DFT results

We ran DFT-r2SCAN on an O atom (bonded to 3 Ga; 3.88 Å from the defect) at interstitial H (charge +1; as a hydroxyl; nearest metals Ga at 2.4 Å, Ga at 2.6 Å, Ga at 2.6 Å, Ga at 3.1 Å and Ga at 3.4 Å) in amorphous Ga2O3 (remark: such values missed their lab check; a learned potential made the glass; includes a lasting rearrangement of the glass) and found that its ¹⁷O QCC (C_Q) is 5.36 MHz and its η (EFG) is 0.68.
When the Al(CH3)2BrCl* + ScBr2* → Al(CH3)BrCl* + Sc(CH3)Br2* step on the (111) surface of Al3Sc with mixed Al/Sc termination is calculated with r2SCAN+rVV10//rev-vdW-DF2 (remark: the same calculation in rev-vdW-DF2 missed its lab check; the saddle is only one stage's, and another may be higher; DFT didn't follow the whole path), the E_act vs. separately adsorbed reactants is 1.01 eV.
We ran r2SCAN-D4/SMD//B3LYP-D4 on the aqueous reaction H2SO4 + Al(OH)2(NHAl(OH)2(H2O))(H2O) → S(O)2(OH)(OAl(OH)2(H2O)) + Al(OH)2(NH2)(H2O) (un-ionized molecules at 1 M in pure water, without explicit solvation) (remark: checked against only a few measurements) and found that its Gibbs free energy of reaction at 25 °C is -85.4 kJ mol⁻¹.
We ran ωB97X-D3(BJ) on the transition state of the gas-phase ligand exchange WCl5 + SiH(CH3)3 → WHCl4 + SiCl(CH3)3 (doublet path) and found that its bond-breaking W···Cl distance is 2.46 Å, its Mayer bond order of the breaking W–Cl bond is 0.61, its bond-breaking Si···H distance is 1.80 Å, its Mayer bond order of the breaking Si–H bond is 0.27, its W···H separation in the nascent bond is 1.74 Å and its Mayer bond order between the bond-forming W and H atoms is 0.61.
We ran LC-ωPBE-D3(BJ)/SMD//B3LYP-D4 on the aq. reaction yielding NH3 + Si(OH)3(OP(O)(OH)2) from Si(OH)3(NH2) + H3PO4 (un-ionized molecules at 1 M in pure water, without explicit solvation) (remark: checked against only a few measurements) and found that its Gibbs free energy of reaction at 25 °C is -35.6 kJ mol⁻¹.
When an O atom (bonded to 2 In and 1 Ga; 3.80 Å from the defect) at an O vacancy holding one H (charge -1; as H on metal; the missing O was bonded to 1 In, 2 Ga and 1 Zn; nearest metals Ga at 1.8 Å, In at 2.0 Å, In at 2.2 Å, Zn at 2.5 Å and In at 3.2 Å) in amorphous In-Ga-Zn oxide (In:Ga:Zn = 1:2:1) is calculated with LAK on r2SCAN geometries (remark: such values missed their lab check; a learned potential made the glass; the structure isn't a minimum in HSE06; metals trap two of the electrons, and in HSE06 such forms are almost never as stable as charge +1), the ¹⁷O QCC (C_Q) is 3.92 MHz.
We ran ωB97M-V//ωB97X-D3(BJ) on gaseous CoOF (name: fluorooxocobalt) and found that its Co 3d character of the excess-electron orbital in the relaxed anion is 52 %, its Co 4s character of the excess-electron orbital in the relaxed anion is 39 %, its O 2p character of the excess-electron orbital in the relaxed anion is 8 % and its root-mean-square (RMS) radius of the orbital occupied by the extra electron in the geometry-optimized anion is 1.3 Å.
We ran r2SCAN+rVV10 on Pca21-phase ZrO2 doped with 12.5% Y and 6.25% Ge (cation-site basis) and containing 3.12% compensating O vacancies (O-site basis) (fully relaxed (zero stress), one Zr26Y4Ge2O62 SQS realization, single ferroelectric domain, Voigt axes 1 ∥ long lattice vector and 3 ∥ P counted from fluorite) (remark: the polar phase is strongly distorted) and found that its unrelaxed-ion elastic constant C33 is 418 GPa.
When aqueous [Zr(H3SiO4)(OH)3(H2O)2] (octahedral, singlet, ligand bound by 1 O, protonated at O ×3; ligand, in any protonation state: silicate) is calculated with B3LYP-D4/C-PCM with 12 explicit outer waters, the avg. d(Zr–O_ligand) is 2.052 Å, the mean Zr–OH bond distance is 2.043 Å, the ⟨r(Zr–OH2)⟩ is 2.313 Å, the number of hydrogen bonds donated to outer-sphere water molecules is 7 and the hydrogen-bond number NHB (donor: outer waters, acceptor: solute) is 6.
We ran r2SCAN+rVV10 on substitutional Mg on the Ga site in freestanding GaS monolayer and found that its stable charge state at midgap Fermi level is -1 e.
When an In atom (bonded to 5 O; 3.94 Å from the defect) at an O vacancy holding one H (charge +1; as H on metal; the missing O was bonded to 1 Ga and 2 Zn; nearest metals Ga at 1.7 Å, Zn at 1.8 Å, Zn at 2.4 Å, Zn at 3.3 Å and Zn at 3.4 Å) in low-density a-InGaZnO4 (ρ = 5.53 g/cm³) is calculated with DFT-r2SCAN (remark: such values missed their lab check, which had only other elements; a learned potential made the glass), the ¹¹⁵In NQCC (C_Q) is 115 MHz and the η (EFG) is 0.89.
When Sn at the Si position in 4H-SiC (space group P6_3mc, #186) (2b site, 4-fold coordinated by C, average neighbour distance 1.89 Å, at the chemical potentials giving the lowest formation energy, μ_Sn = 0 eV and μ_Si = -0.59 eV referenced to the elements) is calculated with r2SCAN with HSE06 band edges (remark: not checked against measurements), the formation energy (charge 0, Fermi level at VBM) is 2.44 eV and the defect formation energy at mid-gap is 2.44 eV.
When gaseous GaCl3(py) (name: trichloro(pyridine)gallium) is calculated with ωB97M-V//ωB97X-D3(BJ) (remark: not checked against measurements), the IP_vert is 10.66 eV, the adiabatic ionization energy (AIE) is 9.73 eV, the electron affinity at the fixed neutral geometry is 0.83 eV, the electron affinity E(optimized neutral) − E(optimized anion) is 1.36 eV and the first VDE of the corresponding monoanion is 1.68 eV.
We ran PBE0-D3(BJ) on the gas-phase reaction GeF4 + NH3 → GeF3(NH2) + HF (remark: not checked against measurements; the barrier from the reactants' complex may be much higher) and found that its ΔH^‡ at 298 K for one step, referenced to isolated reactants is 28.8 kJ mol⁻¹ and its activation entropy ΔS‡ at 298 K and 1 bar, elementary step, referenced to the isolated reactants is -139 J/(mol K).
When the F interstitial at the coincidence-lattice interface between C54 TiSi2(001) and Ti-terminated TiN(111) (1 solute atom/1.38 nm², supercell matching 7:19 surface cells, rotation θ = 4.2°, ε(TiN) = -3.1%, -3.6%, with a < b < c) is calculated with RPBE (remark: the same calculation in r2SCAN missed its lab check; an idealized interface, with no sites tried inside the TiN; the host has moments that may be an artifact; the interface was relaxed in a higher electronic state; the conductor would break within itself first), the Δ(2γ_int) per solute atom in the Rice-Wang model, solute on the TiSi2 fracture surface (negative = embrittling) is -2.08 eV.
We ran DFT-r2SCAN on interstitial N in orthorhombic RhSi (space group Pnma, #62) (N at its preferred site, with 3 Si and 1 Rh in its coordination shell) and found that its minimum N-Si distance is 1.72 Å, its minimum N-Rh distance is 2.01 Å and its distance between the N atom and the closest Si site of the perfect lattice is 1.23 Å.